| formula | space group | system | functional | computed VBM–CBM gap [eV] |
|---|---|---|---|---|
| ZrTe2O8 | P-3m1 | - | PBE0@PBE | 5.2 |
| NaLiMg2F6 | Amm2 | - | HSE06@PBE | 9.4 |
| InLiCs2Cl6 | P4/mmm | +1.6% isotropic strain within the (001) plane | HSE06@PBE | 2.3 |
| elpasolite InKRb2F6 | - | - | PBE0@PBE | 8.3 |
| ZrC | P6_3mc | P63mc (form 2) before relaxation | rSCAN | 0.8 |
| CoNi2GeAl2 | P4mm | +2.4% axial strain in the [110] direction | DFT-PBE | 0.0 |
| MgCd2Te3 | I-4m2 | - | WC | 1.1 |
| phenacite-type Ge3N4 | - | +2.4% strain along [0001], no Poisson relaxation | GLLB-SC | 2.9 |